DFT results

Formula & Space group & Method & Formation energy [eV/atom] \\
\hline
Co2GaGe2 & P-3m1 & PBE & -0.20 \\
HgAg₂O₂ & P4₃2₁2 & r²SCAN & -0.27 \\
Nb₂Hf₂C₃ & P4/mmm & r²SCAN & -0.68 \\
SnPbF₈ & Pmma & r2SCAN+rVV10 & -2.39 \\